Crystal & System & Functional & Bader charge of the Ge atom in the top atomic layer [e] & Bader charge of Ge in the second atomic layer [e] & Ge Bader charge, third atomic layer [e] & Germanium Bader charge, fourth atomic layer [e] & Bader charge of Ge in the sixth atomic layer [e] \\
\hline
clean GaP(110) & neutral Ge atom on Ga's site, 1.25 nm² cell & r2SCAN+rVV10 & 0.56 & 0.74 & 0.74 & 0.76 & 0.71 \\